Calculated properties

Compound & System & Method & Remark & Result \\
\hline
methylated amorphous SiO$_2$ with 2.8 × 10¹⁴ Si-CH$_3$/cm² and 1.4 × 10¹⁴ OH/cm² (SiOCH model) & reaction O-H* + Ru(tmm)(CO)3 → O-Ru(CO)3(tmm·H)* (Ru(tmm)(CO)3 = tricarbonyl(trimethylenemethane)ruthenium) at a full inhibitor layer of octylphosphonic acid (bound by OctPO3H2 + OH* → PC8H18O3* + H2O; 0.7 per nm²), 1.45 nm² cell & r2SCAN+rVV10 & not checked against measurements; one patch of a glass that a learned potential made; the slab may have a lower form & transition-state energy (relative to the separated reactants) 1.88 eV; activation barrier (from the adsorbed state) 2.52 eV; shift of the transition-state energy by the inhibitor (inhibited less uninhibited surface, each at its best site) 1.42 eV; reaction energy (from the separated reactants to the adsorbed products) 0.91 eV \\
bare Ru(0001) & reaction [C5HF6O2]* + Ru(EtCp)2 → EtCp* + [C5HF6O2]Ru(EtCp)* (Ru(EtCp)2 = bis(ethylcyclopentadienyl)ruthenium) at a full inhibitor layer of hexafluoroacetylacetone (enol) (bound by Hhfac → C5HO2F6* + ½ H2; 2.5 per nm²), 1.57 nm² cell & optB88-vdW//r2SCAN+rVV10 & not checked against measurements; from a constrained structure, not a true saddle; its electronic state is in doubt & transition-state energy (relative to the separated reactants) 5.26 eV; activation barrier (from the adsorbed state) 6.18 eV \\